Simulation summary

monoclinic Y₇ScO₁₂ (C2/c, #15); r²SCAN+rVV10; cell volume per atom: 14.4 Å3/atom